Simulation summary

Crystal & Space group & System & Method & Remark & Solution enthalpy referenced to the pure solute element [eV] \\
\hline
ε-FeSi & - & Ga as a dilute alloying solute & r2SCAN & it replaces Si; with a chemical potential of -0.4 eV for the replaced atom & 0.50 \\
L12 Mn₃Ir & - & Al as a dilute alloying solute & r2SCAN & it replaces Mn; with a chemical potential of -0.23 eV for the replaced atom & -0.95 \\
β-Mn₃Al₉Si & - & P as a dilute alloying solute & r2SCAN & it replaces Si; with a chemical potential of -0.37 eV for the replaced atom & -0.17 \\
V₃Au₂ & I4/mmm, tetragonal & As as a dilute alloying solute & r2SCAN & it replaces V; with a chemical potential of -0.09 eV for the replaced atom & -0.48 \\
DyRu2Si2 & I4/mmm & dilute Te solute & r2SCAN & it replaces Si; with a chemical potential of -1.92 eV for the replaced atom & -0.52 \\
rock-salt TiN & Fm-3m & dilute Ga solute & r2SCAN & it replaces Ti; with a chemical potential of -2.86 eV for the replaced atom & 1.47 \\
LaNiBN & P4/nmm, tetragonal & Zr as a dilute alloying solute & r2SCAN & it replaces La; with a chemical potential of -0.74 eV for the replaced atom & -0.16 \\
Nb₆Zn₇ & R3̄m, rhombohedral & Al as a dilute alloying solute & r2SCAN & it replaces Zn; with a chemical potential of -0.38 eV for the replaced atom & -1.05 \\
B20 FeGe & - & Ga as a dilute alloying solute & r2SCAN & it replaces Ge; with a chemical potential of 0.0 eV for the replaced atom & -0.30 \\
CsCl-type MnNi & - & Y as a dilute alloying solute & r2SCAN & it replaces Mn; with a chemical potential of -0.47 eV for the replaced atom & 0.73 \\
In8SbAs7 & F-43m & dilute Al solute & r2SCAN+rVV10 & it replaces In; with a chemical potential of -0.4 eV for the replaced atom & -0.81 \\
anti-CdI2-type Ag₂F & - & dilute lanthanum at the silver position (La_Ag) & r2SCAN & with a chemical potential of -0.2 eV for the replaced atom & -4.47 \\
CsCl-type HfRh & - & Mg as a dilute alloying solute & r2SCAN & it replaces Hf; with a chemical potential of -0.45 eV for the replaced atom & -0.58 \\
BaAg2Sn2 & I4/mmm & dilute Cu solute & r2SCAN & it replaces Ag; with a chemical potential of -0.04 eV for the replaced atom & 0.21 \\
WGe₂ & Pnma, orthorhombic & As as a dilute alloying solute & r2SCAN & it replaces Ge; with a chemical potential of 0.0 eV for the replaced atom & 0.12 \\
Mo3S4 & R-3 & dilute Co solute & r2SCAN & it replaces Mo; with a chemical potential of 0.0 eV for the replaced atom & 0.72 \\
ErMnNi₄ & F4̄3m, cubic & Bi as a dilute alloying solute & r2SCAN & it replaces Mn; with a chemical potential of -0.41 eV for the replaced atom & 0.49 \\
CaIrZn₃ & P4/nmm, tetragonal & Mn as a dilute alloying solute & r2SCAN & it replaces Zn; with a chemical potential of -0.19 eV for the replaced atom & 0.37 \\
C49 TiSi₂ & Cmcm, orthorhombic & dilute boron at the silicon position (B_Si) & r2SCAN & with a chemical potential of -0.05 eV for the replaced atom & 0.28 \\
Li₁₅Pd₄ & I4̄3d, cubic & Au as a dilute alloying solute & r2SCAN & it replaces Pd; with a chemical potential of -1.1 eV for the replaced atom & -1.59 \\
YNi₂Ge₂ & I4/mmm, tetragonal & Co as a dilute alloying solute & r2SCAN & it replaces Ni; with a chemical potential of -0.61 eV for the replaced atom & -0.25 \\
NbCoAs & Pnma & dilute Si solute & r2SCAN & it replaces As; with a chemical potential of -1.25 eV for the replaced atom & -1.95 \\
MoP & P6̄m2, hexagonal & Cu as a dilute alloying solute & r2SCAN & it replaces P; with a chemical potential of -1.42 eV for the replaced atom & 1.31 \\
α-Nb₂C & Pnma, orthorhombic & Sb as a dilute alloying solute & r2SCAN & it replaces Nb; with a chemical potential of -0.29 eV for the replaced atom & 2.90 \\